YScB4 (Pmma), (2+2) SL by r2SCAN => average DOS within approximately ±0.4 eV of the Fermi level 0.297 states/eV per atom
MoPtO4 (I41md) by PBEsol => average DOS within approximately ±0.4 eV of the Fermi level 0.581 states/eV per atom, Voigt–Reuss–Hill shear modulus 60.69 GPa, polycrystalline Young's modulus (Hill) 167.1 GPa, elastic stiffness constant C11 365.5 GPa, elastic stiffness constant C12 56.33 GPa, elastic stiffness constant C13 200.8 GPa
SrAuBi (F-43m) by MGGAC => average DOS within approximately ±0.4 eV of the Fermi level 0.106 states/eV per atom
FeTe (P63/mmc) by rev-vdW-DF2 => average DOS within approximately ±0.4 eV of the Fermi level 1.105 states/eV per atom, spin polarization ratio near the Fermi energy -42.04 %, maximum site-projected spin moment 2.262 μB [measured: FeTe (P4/nmm): ordered moment = 2 μB (for Fe, approximate value, slight excess Fe, neutron diffraction)]